{"compound": "SiO2 on 4H-SiC(11-20)", "system": "C vacancy (charge 0; 6.9 Å into the 4H-SiC from the interface; nearest its centre are Si at 1.8 Å, Si at 1.8 Å and Si at 1.8 Å) in a stack", "method": "PBEsol on HSE06 geometries", "remark": "atoms' shifts narrowly missed their lab check; one small model of the interface", "defect-induced initial-state C 1s binding-energy shift averaged over 2 atoms 3.2 Å from the defect center [eV]": -0.06}